First-principles data

compound  system  theory  remark  result
interstitial O in amorphous In-Ga-Zn oxide (In:Ga:Zn = 4:2:3)  at a site where it rests at charge 0 as a peroxide ion, with O bonded to In at 2.11 Å, In at 2.29 Å, and O bonded to In at 2.17 Å, In at 2.21 Å  DFT-r2SCAN  a learned potential made the glass; not checked against measurements, and a related check on crystals missed; a single hole may be bound too weakly; one site in one model  effective electron correlation energy (U) -0.16 eV
Cl-terminated Si(111) surface, one Cl atop each top Si atom, after F substitution of 5.2 Cl nm⁻²  removal of one surface atom as SiF4(g), 1.15 nm² cell  HSE06//r2SCAN+rVV10  not checked against measurements; an upper bound  removal energy of the most easily removed site found, with surface species providing any ligands 4.91 eV
AlN (wurtzite), Ca content 16.7% and Zr content 16.7% of cation sites  (0001) film at -3% biaxial strain, one quasi-random Al32Ca8Zr8N48 cell  DFT (LDA)  the same calculation in r2SCAN+rVV10 missed its lab check  basal-plane high-frequency permittivity ε∞,11, 3 ∥ c 5.59; electronic contribution-only relative permittivity ε∞,33, 3 ∥ c 5.76
interstitially incorporated O2 molecule in underdense amorphous InGaZnO4 (density 5.24 g cm⁻³)  at a site beside a void where it rests at charge 0 as a triplet O2 molecule, with O bonded to no metal, and O bonded to Zn at 2.40 Å  DFT-HSE06  a learned potential made the glass; not checked against measurements, and a related check on crystals missed; one site in one model  effective electron correlation energy (U) 0.36 eV